Cs2Li2Se4Ti (space group C222) / MACE-MPA-0 (machine-learned potential) / ΔE_f: -1.32 eV per atom